| formula | case | method | O 1s binding energy (referenced to the vacuum level, calibrated to one measured line) [eV] | ΔBE(O 1s) vs. gas-phase H2O (reference O bonded to 2 H) [eV] |
|---|---|---|---|---|
| gaseous 2-dimethylaminoethanol (Hdmae) | O atom (bonded to H and C), in the isolated-molecule limit | RPBE ΔSCF on r2SCAN+rVV10 geometries | 538.05 | -1.85 |